free-standing wurtzite (P6_3mc) ZnO(10-10) slab with 6 cation layers, 2×1 cell, bare, doped with 1 Mg for Zn per 34 Å² cell, dopants in the outermost cation layer; one-shot HSE06 on r²SCAN+rVV10 orbitals and geometries (remark: not checked against measurements; the k-mesh can miss a band edge); ionisation energy at the face closer to the dopants 6.99 eV; ionisation energy of the far face 7.01 eV; electron affinity E_ea of the film face nearer the dopant atoms 4.50 eV; electron affinity of the far surface 4.51 eV; calculated E_g (counting any surface states) 2.5 eV
a free-standing (0001) film of 7 cation layers cut from wurtzite (P63mc) GaN, 2×2 cell, with 3 × (OH⁻ added on the positive face and H⁺ added on the negative face), doped with 1 Y for Ga per 35 Å² cell, dopants in the outermost cation layer at the polarization's positive face; r²SCAN+rVV10 (remark: not checked against measurements; sensitive to the arrangement of H; the k-mesh can miss a band edge); ionisation potential at the positive polar surface 5.15 eV; IP (P⁻ surface) 4.20 eV; electron affinity E_vac − E_C on the side with positive bound polarization charge 2.81 eV; E_ea (negatively polarised face) 1.87 eV; calculated E_g (counting any surface states) 2.3 eV
free-standing ZrO2 slab (parent phase: monoclinic P21/c, orientation: (-111), cation layers: 3), with 4 H2O taken up on each face per 44 Å² cell; HSE06 on r²SCAN+rVV10 geometries (remark: this method missed its lab check; some molecules are loosely bound and turn easily; sensitive to the arrangement of H; the k-mesh can miss a band edge); IE from the bulk valence band edge (higher-E_vac face) 6.34 eV
a free-standing (0001) film of 8 cation layers cut from hexagonal (P-3m1) La2O3, indexed on a 3.9 × 3.9 × 6.1 Å cell, bare; one-shot HSE06 on r²SCAN+rVV10 orbitals and geometries (remark: not checked against measurements; the k-mesh can miss a band edge); ionisation potential averaged over the two faces 6.40 eV; electron affinity χ (two-surface average) 0.94 eV; calculated E_g (counting any surface states) 5.5 eV
substrate-free Hf0.5Zr0.5O2 film 8 cation layers thick, cut parallel to the (001) plane of the tetragonal P42/nmc crystal, indexed on a 3.6 × 3.6 × 5.2 Å cell, Hf and Zr in alternate planes, with 2 × (O replaced by 2 F) on each face per 26 Å² cell; HSE06 on r²SCAN+rVV10 geometries (remark: not checked against measurements; it may have no barrier to the lower form; only metastable; the k-mesh can miss a band edge); IE (higher-E_vac face) 9.24 eV; ionisation potential referenced to the lower of the two faces' vacuum levels 9.20 eV; electron affinity of the surface with the higher vacuum level 3.63 eV; electron affinity relative to the lower of the film's two vacuum levels 3.59 eV
a free-standing (110) film of 6 cation layers cut from rutile (P42/mnm) SnO2, 2×1 cell, bare, doped with 2 Ga for Sn and 1 O vacancy per 43 Å² cell, dopants in the outermost cation layer; r²SCAN+rVV10 (remark: not checked against measurements; the k-mesh can miss a band edge); ionisation energy at the face closer to the dopants 7.85 eV; ionisation energy of the far face 7.76 eV; electron affinity E_ea of the film face nearer the dopant atoms 6.50 eV; electron affinity of the far surface 6.41 eV; calculated E_g (counting any surface states) 1.4 eV
a free-standing (001) film of 6 cation layers cut from monoclinic (P21/c) Hf0.5Zr0.5O2, Hf and Zr in alternate planes, 2×1 cell, bare, doped with 2 Sc for Hf and 1 O vacancy per 53 Å² cell, dopants in the outermost cation layer at the face with the lower vacuum level before doping; r²SCAN+rVV10 (remark: not checked against measurements; the k-mesh can miss a band edge); surface ionization energy, face with the higher undoped-film vacuum level 8.11 eV; IP (face with the lower vacuum level prior to doping) 7.40 eV; electron affinity at the face with the higher vacuum level before doping 3.75 eV; χ, face with the lower vacuum level pre-doping 3.04 eV; calculated E_g (counting any surface states) 4.4 eV
a free-standing (011) film of 3 cation layers cut from non-polar orthorhombic (Pbcn) HfO2, indexed on a 4.9 × 5.7 × 5.2 Å cell, bare; one-shot HSE06 on r²SCAN+rVV10 orbitals and geometries (remark: not checked against measurements; it may have no barrier to the lower form; only metastable; the k-mesh can miss a band edge); IE (higher-E_vac face) 7.74 eV; ionisation potential referenced to the lower of the two faces' vacuum levels 7.60 eV; electron affinity of the surface with the higher vacuum level 3.00 eV; electron affinity relative to the lower of the film's two vacuum levels 2.86 eV; calculated E_g (counting any surface states) 4.7 eV